Task: estimate the r2SCAN result for La$_2$NiAuZn (space group P2$_1$/m, No. 11).
Answer: imaginary part of the interband dielectric function at 3 eV 11 and imaginary part of the interband dielectric function at 5 eV 6.8

Task: estimate the r2SCAN result for BaSr$_5$Ag$_6$ (space group Cmmm, No. 65).
Answer: imaginary part of the interband dielectric function at 0.5 eV 20, imaginary part of the interband dielectric function at 0.75 eV 5.7, imaginary part of the interband dielectric function at 1 eV 3.9, imaginary part of the interband dielectric function at 1.25 eV 3.4, imaginary part of the interband dielectric function at 1.5 eV 3.3 and imaginary part of the interband dielectric function at 2 eV 7.9

Q: What does r2SCAN give for Ag$_4$ZnIn (space group P4/mmm, No. 123)?
A: The imaginary part of the interband dielectric function at 0.5 eV is 36, the imaginary part of the interband dielectric function at 0.75 eV is 25, the imaginary part of the interband dielectric function at 1 eV is 16, the imaginary part of the interband dielectric function at 1.25 eV is 13, the imaginary part of the interband dielectric function at 1.5 eV is 8.2 and the imaginary part of the interband dielectric function at 2 eV is 7.9.

Task: estimate the r²SCAN+rVV10 result for Sn$_5$PTe$_4$ (space group Imm2, No. 44).
Answer: imaginary part of the interband dielectric function at 3 eV 18 and imaginary part of the interband dielectric function at 5 eV 4.3

Task: estimate the r2SCAN result for Sc$_4$MgAgIn$_2$ (space group R-3m, No. 166).
Answer: imaginary part of the interband dielectric function at 0.5 eV 41, imaginary part of the interband dielectric function at 0.75 eV 32, imaginary part of the interband dielectric function at 1 eV 28, imaginary part of the interband dielectric function at 1.25 eV 27, imaginary part of the interband dielectric function at 1.5 eV 26 and imaginary part of the interband dielectric function at 2 eV 17

Q: What does r2SCAN give for ThIrSi$_3$ (space group I4mm, No. 107)?
A: The imaginary part of the interband dielectric function at 0.5 eV is 41, the imaginary part of the interband dielectric function at 0.75 eV is 26, the imaginary part of the interband dielectric function at 1 eV is 22, the imaginary part of the interband dielectric function at 1.25 eV is 17, the imaginary part of the interband dielectric function at 1.5 eV is 22 and the imaginary part of the interband dielectric function at 2 eV is 22.

Task: estimate the r2SCAN result for MgAg$_2$Cd (space group Fm-3m, No. 225).
Answer: imaginary part of the interband dielectric function at 3 eV 8.3 and imaginary part of the interband dielectric function at 5 eV 2.3

Q: What does r2SCAN give for CaIrO$_3$ (space group Cmcm, No. 63)?
A: The imaginary part of the interband dielectric function at 0.5 eV is 12, the imaginary part of the interband dielectric function at 0.75 eV is 13, the imaginary part of the interband dielectric function at 1 eV is 4.1, the imaginary part of the interband dielectric function at 1.25 eV is 1.4, the imaginary part of the interband dielectric function at 1.5 eV is 1.0 and the imaginary part of the interband dielectric function at 2 eV is 0.45.

Task: estimate the r2SCAN result for Au$_2$SbTe (space group R3m, No. 160).
Answer: imaginary part of the interband dielectric function at 0.5 eV 89, imaginary part of the interband dielectric function at 0.75 eV 83, imaginary part of the interband dielectric function at 1 eV 54, imaginary part of the interband dielectric function at 1.25 eV 52, imaginary part of the interband dielectric function at 1.5 eV 48 and imaginary part of the interband dielectric function at 2 eV 27

Q: What does r2SCAN give for Ti2VCu (space group P4/mmm)?
A: The imaginary part of the interband dielectric function at 3 eV is 17 and the imaginary part of the interband dielectric function at 5 eV is 8.5.

Q: What does r²SCAN+rVV10 give for Ba2CuAgN (space group P21/m)?
A: The imaginary part of the interband dielectric function at 0.5 eV is 17, the imaginary part of the interband dielectric function at 0.75 eV is 10, the imaginary part of the interband dielectric function at 1 eV is 7.4, the imaginary part of the interband dielectric function at 1.25 eV is 8.1, the imaginary part of the interband dielectric function at 1.5 eV is 7.1 and the imaginary part of the interband dielectric function at 2 eV is 12.

Task: estimate the r²SCAN+rVV10 result for Y$_5$SiTe$_5$ (space group C2/m, No. 12).
Answer: imaginary part of the interband dielectric function at 0.5 eV 2.0, imaginary part of the interband dielectric function at 0.75 eV 1.3, imaginary part of the interband dielectric function at 1 eV 1.7, imaginary part of the interband dielectric function at 1.25 eV 2.3, imaginary part of the interband dielectric function at 1.5 eV 5.2 and imaginary part of the interband dielectric function at 2 eV 5.2